{"formula": "the reaction W(CH3)6(g) + 3 CH3CH2OH(g) → W(s) + 3 CH3CHO(g) + 6 CH4(g)", "xc": "CCSD(T) with measured sublimation enthalpies", "reaction enthalpy at 298 K [eV]": -5.17}
{"formula": "bare Mo(110)", "case": "loss peak (mostly the umbrella of CH3 bonded to three Mo) in the infrared difference spectrum (after less before, reacting groups only, field normal to the surface, 20 cm-1 line width) of the step Me* + H* → CH4 (earlier: CH4 dissociates at a bond to H), 1.1 nm² cell", "xc": "r2SCAN+rVV10", "remark": "such values missed their lab check in r2SCAN+rVV10; the product may have lower forms", "harmonic vibrational wavenumber ν̃ [1/cm]": 1253}